DFT results

Within r²SCAN+D3(BJ), an AlH3(11-20) slab (R-3c) (6.7 Å film) is found to have an ionization potential of 6.83 eV.

NaSbTe2 (R-3m) was studied in DFT (PBEsol), where its lattice constant a equals 4.357 Å and its lattice constant c equals 22.53 Å.

Pt substituting for Ir in hcp Ir (P63/mmc) (1 in 36) was studied in DFT (PBEsol), where its lattice constant a equals 2.721 Å, its lattice constant c equals 4.420 Å, its mean distance from the doped site to its 12 nearest neighbours equals 2.735 Å and its change in volume per atom equals 0.186 %.

In4As3P (P-43m) was studied in DFT (r2SCAN), where its volume equals 27.8 Å³ per atom.